r²SCAN on a learned potential's geometries run on an extra Cl atom in amorphous W4N, mean over cells (remark: a learned potential made the glass; too high, as those sites weren't relaxed in DFT) finished: median site energy of the other sites relative to the most stable site = 3.50 eV
r²SCAN on a learned potential's geometries run on an extra C atom in amorphous Mo2C, mean over cells (remark: a learned potential made the glass; too high, as those sites weren't relaxed in DFT) finished: median site energy of the other sites relative to the most stable site = 2.28 eV